Calculated properties

When a recoiling B atom in BN (hexagonal BN structure, bonded to 3 N, 192-atom cell at 0 K, at r2SCAN+rVV10's lattice, kicked along [0.37 -1 0.63 0.62], 58° from pointing at a bonded neighbour, on a line that passes 0.6 Å from the N atom 4.1 Å ahead) is calculated with r2SCAN molecular dynamics (remark: not checked against measurements), the Ed (any lasting lattice damage) is 37.4 eV and the threshold displacement energy for Frenkel pair formation (not necessarily involving the struck atom) is 37.4 eV.